1. Mg2Ir2Zn (Immm), Mössbauer signal from 193Ir nuclei: r²SCAN chemical isomer shift of Ir relative to iridium metal 1.30 mm/s
2. FePd6Al (Cmmm): r²SCAN Fe 3d contribution to N(EF) in states per eV per Fe atom 0.59, Pd 4d contribution to N(EF) in states per eV per Pd atom 0.36, Al 3p contribution to N(EF) in states per eV per Al atom 0.13